Calculated properties

Within B3LYP-D4/C-PCM with no outer waters, [ZrCl5(H2O)]⁻ in aqueous solution (octahedral, singlet) is found to have an O–H distance for the bond involving the most positive hydrogen atom of 0.972 Å, a ZPE of 76.7 kJ/mol and a coordination number of Zr of 6.
Within ωB97M-V//ωB97X-D3(BJ), gaseous WH2Cl4 (name: tetrachlorodihydridotungsten) (remark: not checked against measurements) is found to have a VIE of 10.37 eV, an adiabatic ionisation potential (AIP) for forming the rearranged cation of 7.59 eV, a vertical electron affinity (VEA) of 3.15 eV, an EA_adiab of 3.55 eV and a first VDE of the corresponding monoanion of 3.84 eV.
Within r²SCAN+rVV10, the etch step (*O)2SiF2 + PF5(g) → (*O)SiF3 + *OPF4 (PF5 breaking the Si-O back bond) on α-quartz SiO2(0001) surface with 9.7 geminal OH groups per nm² (1.44 nm² cell) is found to have a product Si-F bond length (new bond) of 1.56 Å and a product O-P bond length (new bond) of 1.59 Å.
Within transition-state theory on optB88-vdW//r²SCAN+rVV10, the reaction BuPO3H2 → PC4H11O2* + O* (BuPO3H2 = butylphosphonic acid) on clean Mo(110) (1.12 nm² cell, gas at 10 Pa) (remark: r2SCAN+rVV10 missed its lab check on sticking probabilities; with estimated vibrations) is found to have a log10(r_net / s⁻¹) per site at 150 °C, competing reactions neglected of 4.1, a log10(r_net / s⁻¹) per site at 250 °C, competing reactions neglected of 4.3, a log10(r_net / s⁻¹) per site at 350 °C, competing reactions neglected of 4.3 and a log10(r_net / s⁻¹) per site at 450 °C, competing reactions neglected of 4.2.
Al on Ni's site in amorphous Ni50Zr50 (mean over sites) was studied in RPBE on r²SCAN geometries (remark: the same calculation in r2SCAN missed its lab check; a learned potential made the glass; some hops differ from the host atom's; only 2 sites gave a value; sites were chosen for an easy hop of the host's atom), where its ΔE_a vs Ni self-diffusion, vacancy hop (barrier difference − binding) equals -0.14 eV.
Within r²SCAN-D4//PBE0-D3(BJ), the gas-phase reaction Rh(acac)(C2H4)2 + NH3 → Rh(NH2)(C2H4)2 + Hacac (acac: acetylacetonato) (remark: not checked against measurements) is found to have a reaction enthalpy ΔH_r at T = 298 K of 164.7 kJ/mol.
Cl loss from SiClN(C(CH3)(NCH(CH3)2))(CH(CH3)2)* to give SiN(C(CH3)(NCH(CH3)2))(CH(CH3)2)* and Cl* on Ni-terminated δ-Ni2Si(100) (cell with b < a < c) was studied in r²SCAN+rVV10//rev-vdW-DF2 (remark: the same calculation in rev-vdW-DF2 missed its lab check), where its E_TS − E_IS, with the adsorbed reactant as initial state equals 0.21 eV.
Within PBEsol + dilute-defect thermodynamics, Al3V in I4/mmm (0.2 at.% excess Al, D022 structure) (remark: the same calculation in r2SCAN missed its lab check on diffusion in compounds; a lower path may exist; uses lower magnetic states in which it wasn't relaxed) is found to have a total effective activation energy along c for diffusion by vacancy pairs (divacancies) at 300 °C, formation plus migration of 4.79 eV.